DFT results

DFT (PBEsol) run on BaMgHfTiO6 (F-43m) finished: lowest optical phonon at the zone centre (negative if imaginary) = -245.3 cm⁻¹, mean electronic relative permittivity = 5.591
PBE+U run on Li₂TaSbO₆ (C2/m) finished: lowest optical phonon at the zone centre (negative if imaginary) = 18.30 cm⁻¹